Simulation summary

Task: estimate the r2SCAN result for Lu3NiGa2Mg3 (space group P-62m, no. 189).
Answer: cell volume per atom 21 Å3/atom

Q: What does PBEsol+DMFT give for CuMoO4 (space group P4/nbm, no. 125)?
A: The largest local d moment surviving at long times in the paramagnet is 0.952 μB and the maximum instantaneous local moment of a d shell is 0.988 μB.

When C (diamond, Fd-3m) is measured, the electron mass is 0.386 m_e (single crystal, conductivity, time-resolved cyclotron resonance).
Q: What does r2SCAN give for C (space group C2/m)?
A: The electron effective mass is 0.43 m₀.

Q: What does r2SCAN give for Ca2MgTl4Al2 (space group P-1, no. 2) (P-1 order with 67% unlike pairs)?
A: The density of states within about 0.4 eV of the Fermi energy is 0.363 states/eV per atom.

Task: estimate the HSE06+D3 result for Mo3S4Se2 (space group Cm, no. 8) (at 2 GPa).
Answer: calculated minimum direct energy gap 1.744 eV

Task: estimate the r2SCAN+D3(BJ) result for WMo2TiSe8 (space group P3m1, no. 156).
Answer: cell parameter a 3.340 Å, c-axis length 25.87 Å, crystallographic density D_x 7.011 g/cm³, mean distance to the closest neighbouring atom 2.532 Å, shortest Mo–neighbor distance in the first coordination shell 2.532 Å and largest Mo–ligand distance in the first coordination shell 2.533 Å

Task: estimate the r2SCAN result for ZrTi5Sn2O (space group Cm, no. 8).
Answer: cell volume per atom 17 Å3/atom

Task: estimate the BLYP result for ScAuIn (space group P-62m, no. 189).
Answer: density of states within about 0.2 eV of the Fermi energy 0.401 states/eV per atom

Measurements on Mg3Nb6O11 (P-3m1) find a = 6.042, c = 7.466 Å (single crystal, single-crystal X-ray diffraction).
Q: What does HSE06 give for Mg3Nb6O11 (space group P-3m1, no. 164)?
A: The cell parameter a is 6.023 Å, the c-axis length is 7.441 Å, the crystallographic density D_x is 5.729 g/cm³, the mean distance to the closest neighbouring atom is 2.036 Å, the shortest Mg–neighbor distance in the first coordination shell is 1.973 Å and the largest Mg–ligand distance in the first coordination shell is 2.080 Å.

Task: estimate the PBEsol result for GaAlAs2 (space group P-4m2, no. 115) (+5.4% shear strain between [100] and [001]) (remark: without LO-TO splitting).
Answer: highest Γ-point phonon frequency 384 cm-1

Task: estimate the PBEsol result for YbCo2Ga2 (space group I4/mmm, no. 139) (-3% biaxial strain in the (001) plane) (remark: doubtful: the average over energy may be far from the value at the Fermi level itself, and can even change the other way).
Answer: density of states within about 0.2 eV of the Fermi energy 2.114 states/eV per atom

Task: estimate the PBEsol result for La2FeAlO6 (space group C2/m, no. 12) (+3% biaxial strain in the (001) plane).
Answer: largest local magnetic moment (spin contribution) 3.960 μB, energy relative to the unstrained structure 20.38 meV per atom and avg. in-plane stress (+ = tension) 9.388 GPa